- gas-phase reaction CrCl3 → CrCl2 + Cl: r2SCAN-D4//PBE0-D3(BJ) bond dissociation enthalpy at 298 K 319.5 kJ/mol
- gas-phase reaction ZnEt2(OH2) → ZnEt2 + H2O: ωB97M-V//PBE0-D3(BJ) (remark: not checked against measurements) bond dissociation enthalpy at 298 K 22.9 kJ/mol, Gibbs energy of reaction at 298 K and 1 bar -17 kJ/mol, Gibbs energy of reaction at 500 K and 1 bar -45 kJ/mol, Gibbs energy of reaction at 700 K and 1 bar -71 kJ/mol